First-principles data

| Compound | System | Method | Remark | Result |
|---|---|---|---|---|
| H_i near the a-HfO2/a-InGaZn4O7 interface | 3.4 Å from interface 1 in a-InGaZn4O7, bonded to 1 O for q = +1 and to 2 Zn for q = -1 | r²SCAN | one site in one model; one charge is only metastable; the same calculation in HSE06 missed its lab check | (+1/-1) charge transition level above the VBM of amorphous InGaZn4O7 2.44 eV |
| an O vacancy with added N near the interface of amorphous Al2O3 on amorphous InGaZn4O7 | 0.2 Å into the amorphous InGaZn4O7 from interface 2 | HISS | one site in one model; a metastable level in HSE06; the glass itself may hold the carrier; the same calculation in HSE06 missed its lab check | (+2/+1) charge transition level above the VBM of amorphous InGaZn4O7 3.19 eV |